First-principles data

compound  symmetry  system  theory  remark  result
the reaction CH2CCCHCHC* → CHCCCHCHC* + H* on Ni/Si-terminated NiSi(111)  -  -  RPBE//rev-vdW-DF2  -  transition-state energy relative to the adsorbed reactant 1.48 eV
amorphous In-Ga-Zn-O (In:Ga:Zn = 1:1:2)  -  O atom (bonded to 2 Ga and 2 Zn; 3.11 Å from the defect) at interstitial H (charge -1; as a hydroxyl; nearest metals Zn at 2.4 Å, Ga at 2.6 Å, Ga at 2.7 Å, Zn at 3.0 Å and Ga at 3.0 Å)  HSE06 on r²SCAN geometries  such values missed their lab check; a learned potential made the glass; metals trap two of the electrons, and in HSE06 such forms are almost never as stable as charge +1  ¹⁷O C_Q 1.99 MHz
antipolar orthorhombic (Pbca) Hf0.5Zr0.5O2 with Ga on 6.25% of the cation sites and compensating vacancies on 1.56% of the O sites  -  clamped to the polar phase's (001) plane at -1% biaxial strain, in its own lowest orientation, one quasi-random Hf15Zr15Ga2O63 cell  r²SCAN+rVV10  not checked against measurements  calculated electronic band gap (counting any defect levels) 4.2 eV
Lu4NiGa12  Im-3m  structure optimized with r2SCAN  LAK + Boltzmann transport with a constant mean free path  the same calculation in r2SCAN missed its lab check; the mean Hall coefficient's sign depends on the scattering that is assumed  Hall carrier density at 295 K from the absolute value of the average Hall coefficient 0.811 ×10²² cm⁻³; Hall mobility per nanometre of carrier mean free path (T = 295 K) 2.43 cm² V⁻¹ s⁻¹
intermediate 2 of the aqueous InCl2(H2O)-SbH2 + HBr reaction (In-Sb bond breaking, cluster model of InSb)  -  3 further explicit waters, etchant at 1 mol/L, its parts already together, a path on which the metal first binds the new group; at this point: with the bond whole and a new group other than water on the metal  ωB97M-V/SMD//B3LYP-D4  -  bond order (Wiberg) of the In–Sb linkage to the departing fragment 0.47; IAO partial charge of the central In 1.02 e; IAO charge on the leaving Sb 0.52 e; In–Br Wiberg index for the newly created bond 0.67
zinc blende Si0.5Ge0.5  -  W interstitial, atomically ordered alloy, net magnetization 1 μB/cell (q = +1), 0 μB/cell (q = 0)  HSE06 + one-dimensional multiphonon theory  from an extrapolated curve; other routes probably dominate; such values missed their lab check badly, and real capture can be far faster  direct multiphonon-emission cross section for valence-band hole capture at 300 K, q = 0 2.4e-16 cm²; direct multiphonon-emission cross section for valence-band hole capture at 150 K, q = 0 5e-17 cm²; direct multiphonon-emission cross section for valence-band hole capture at 450 K, q = 0 5.6e-16 cm²; C_p (300 K, direct multiphonon capture, defect charge q = 0 before capture) 4.2e-09 cm³/s; E_a(σ_p) near 300 K, q = 0 before capture 0.06 eV
clean W(110)  -  reaction HfCp(NMe2)3 → Hf(C5H5)(NMe2)2* + NMe2* (HfCp(NMe2)3 = (cyclopentadienyl)tris(dimethylamido)hafnium) at a full inhibitor layer of hexanethiol (bound by HexSH → C6H13S* + ½ H2; 6.1 per nm²), less one molecule per cell,, A = 1.48 nm², P = 10 Pa  transition-state theory on r²SCAN+rVV10  not checked against measurements; from a constrained structure, not a true saddle; the inhibitors move aside, over an unknown barrier; the reference layer relaxed to a lower form; with estimated vibrations  log10 of the first-order pre-exponential factor for reaction of the adsorbed species in s⁻¹ at 250 °C 8.2; log10 k_fwd (k_fwd in s⁻¹, adsorbed reactant) at 250 °C -75.6
the gas-phase ion-pair formation e⁻ + MoCl(NH2) → MoCl⁺ + NH2⁻ + e⁻  -  -  B2GP-PLYP-D3(BJ)//ωB97X-D3(BJ)  not checked against measurements  thermodynamic energy threshold E_thr at 0 K 10.81 eV
amorphous In-Ga oxide (In:Ga = 1:2)  -  Ga atom (neighbours O at 1.78, 1.84 and 1.85 Å; nearest metal In at 2.88 Å; 4.68 Å from the defect) with the most spin in its sphere at an O vacancy holding one H (charge 0; as H on metal; the missing O was bonded to 1 In and 2 Ga; nearest metals Ga at 1.6 Å, Ga at 1.7 Å, In at 2.9 Å, Ga at 3.1 Å and Ga at 3.2 Å)  LAK on r²SCAN geometries  not checked against measurements; a learned potential made the glass; the isotropic part lacks core polarization; this form is never the stable one in HSE06  ⁶⁹Ga Fermi-contact hyperfine constant 1634 MHz; ⁶⁹Ga principal hyperfine coupling (smallest in magnitude) 1551 MHz; ⁶⁹Ga hyperfine tensor eigenvalue of second-largest magnitude 1552 MHz; ⁶⁹Ga hyperfine principal value (largest in magnitude) 1800 MHz
Si-terminated IrSi(011) bearing a SiCl adlayer (axes b < a < c)  -  supercell area of 1.57 nm²  r²SCAN+rVV10//rev-vdW-DF2  not checked against measurements; the surface itself rearranges; at best metastable in rev-vdW-DF2  average formation energy per adsorbate at a coverage of 10.8 nm⁻², relative to gas-phase SiH4, HCl and H2 -1.30 eV
HfZrO4  Pc  Ga on Hf's site next to interstitial H, polar orthorhombic phase, Hf and Zr in alternate (001) planes, charge 0, C1 symmetry  r2SCAN  -  hydrogen–oxygen bond distance in the defect center 0.978 Å; H···A distance (A = nearest acceptor faced by the defect H, here O) 1.861 Å; net μ_spin 0 μB
gaseous Hf(iPr)Cl3  -  name: trichloro(isopropyl)hafnium  binary-encounter-Bethe (BEB) theory on Hartree-Fock orbitals with an ωB97M-V threshold  not checked against measurements; Hartree-Fock's electronic state may differ from DFT's  maximum total electron ionization cross section σ_max 20.5 Å²; electron energy at the ionization cross section maximum 73 eV
tetragonal (P42/nmc) HfO2 with Be on 3.12% of the cation sites and compensating vacancies on 1.56% of the O sites  -  clamped to the polar phase's (001) plane at 0% biaxial strain, in its own lowest orientation, one quasi-random Hf31BeO63 cell  r2SCAN  not checked against measurements; the tetragonal cell is distorted, and is tetragonal only on average  mean electronic dielectric constant 4.62
oxygen interstitial defect in amorphous In-Ga-Zn oxide of metal composition In:Ga:Zn = 4:1:1  -  charge -2, as an oxide ion, with O bonded to Ga at 1.93 Å, In at 2.08 Å, In at 2.20 Å, Ga at 2.29 Å  r2SCAN  a learned potential made the glass  highest harmonic vibrational frequency of the defect atoms (host fixed) 572 1/cm; AIM charge q(O) of that atom -1.32 e
H-terminated Si(111) with one H per top-layer Si atom  -  etch step (*Si)3SiCl + Cl2(g) → (*Si)2SiCl2 + *SiCl (Cl2 breaking the Si-Si back bond), 1.15 nm² supercell  RPBE//r²SCAN+rVV10  not checked against measurements; a ligand bridges two atoms, which the equation doesn't show; other bonds change too  energy of reaction, separated reactants to product 0.49 eV
the reaction RhCl(PF3)2* + B* → Rh(PF3)2* + BCl* on Rh(111)  -  -  optB88-vdW//rev-vdW-DF2  the same calculation in rev-vdW-DF2 missed its lab check  activation energy relative to the separately adsorbed reactants 0.38 eV
Cu2O(100) with 5.6 bridging OH/nm² (model of native copper oxide)  -  tricarbonyl(trimethylenemethane)ruthenium adsorbed on a full inhibitor layer of 3-hexyne (bound by hexyne + H* → C6H11*; 2.8 per nm²), less one molecule per cell,, surface cell area 1.43 nm²  r²SCAN+rVV10  -  shortest distance from the molecule's H to the surface's Cu 2.59 Å; height of the precursor's Ru relative to the undisturbed layer's topmost non-H atom -0.5 Å; adsorbate net charge from Bader analysis -0.04 e
single Fe adatom on clean TiN(100)  -  -  RPBE  the same calculation in r2SCAN+rVV10 missed its lab check on metal adatoms; the program warned about an electronic state  E_ads (vs. isolated atom, negative = bound) -1.845 eV
Cl adsorbed on clean Mo(100), coverage 2.5 nm⁻²  -  reaction 1/2 Cl2(g) → Cl(surface), 0.79 nm² supercell  r²SCAN+rVV10  this method missed its lab check; r2SCAN+rVV10's magnetism here may be an artefact  average reaction energy from zero to this coverage -3.48 eV; mean energy change of the reaction on going from 1.3 nm⁻² to this coverage -3.51 eV
Mo3Si  Pm-3n  free-standing 0.46 nm thick (111) film, 7 atomic layers, both faces Si-terminated, 300 K, current along [10-1]  r2SCAN  not checked against measurements  conductance per unit width in the ballistic limit (Fermi energy shifted by -0.2 eV) 1.11 G₀/nm; conductance per unit width in the ballistic limit (Fermi energy shifted by -0.1 eV) 1.73 G₀/nm; conductance per unit width in the ballistic limit (Fermi energy shifted by +0.1 eV) 2.38 G₀/nm; conductance per unit width in the ballistic limit (Fermi energy shifted by +0.2 eV) 1.90 G₀/nm
gas-phase dissociation InMe2(NMe2) → InMe(NMe2) + CH3  -  -  B2GP-PLYP-D3(BJ)//ωB97X-D3(BJ)  not checked against measurements  bond dissociation energy at 0 K 2.66 eV
amorphous In-Ga-Zn-O (In:Ga:Zn = 3:1:1)  -  O atom (bonded to 2 In and 2 Ga; 3.28 Å from the defect) at interstitial H (charge -1; as H on metal; nearest metals Ga at 1.6 Å, Ga at 2.1 Å, Ga at 3.1 Å, In at 3.2 Å and In at 3.2 Å)  r2SCAN  not checked against measurements; a learned potential made the glass; usually not the lowest form at this charge; without the cell's charged background, about 0.2 eV higher per unit of positive charge; with the core hole its sign may differ  O 1s BE shift (initial state only) vs. mean O BE of the defect-free film -0.04 eV; initial-state oxygen 1s core-electron binding energy minus that of the same atom without the defect 0.04 eV
near-interface oxygen vacancy in a-HfO2/a-In3GaZn2O8  -  3.4 Å from interface 1 in a-HfO2, coordinated by 3 Hf  HSE06  one site in one model  net spin moment, q = +1 1 μB; d_min(Hf–Hf) across the vacancy, q = +1 3.25 Å; Hirshfeld spin population of the most spin-polarized atom, Hf, charge state +1 0.30 μB
dissociative ionization of gaseous GeCl2(CO) into GeCl(CO) + Cl⁺ + 2 e⁻ by electron impact  -  -  B2GP-PLYP-D3(BJ)//ωB97X-D3(BJ)  not checked against measurements  thermodynamic energy threshold E_thr at 0 K 16.66 eV